Crystal & Case & Functional & Remark & log10 kf (kf in s⁻¹, ZPE-corrected) at 125 °C & log10 kf (kf in s⁻¹, ZPE-corrected) at 400 °C \\
\hline
a Si dangling bond (backed by three O) near the interface of SiO2 on Si0.75Ge0.25(001) strained to Si & 3.6 Å into the amorphous SiO2 from interface 2, total charge 0, reaction: Si-H + NH3 → Si-NH2 + H2 & HISS + transition-state theory with a kT/h prefactor & one path at one site in one model; an end point may not be fully relaxed; the reactants have a lower arrangement; not checked against measurements & -4.7 & 2.7 \\
near-interface V_O for SiO2 on the polar c-plane faces of 4H-SiC & 3.1 Å into the amorphous SiO2 from interface 1, the Si face, (0001), of 4H-SiC against SiO2, total charge 0, reaction: Si-Si + NH3 → Si-NH2 + H-Si & RPBE + transition-state theory with a kT/h prefactor & one path at one site in one model; the bonds that change differ from those named; an end point may not be fully relaxed; the reactants have a lower arrangement; not checked against measurements & -1.1 & 4.8 \\
regular O atom near the interface of SiO2 on Si0.5Ge0.5(001) strained to Si & 0.5 Å into the amorphous SiO2 from interface 1, total charge +1, reaction: H in a bond of the channel → H on the interface's O & HSE06 + transition-state theory with a kT/h prefactor & one path at one site in one model; the reactants have a lower arrangement; not checked against measurements & -4.5 & 2.8 \\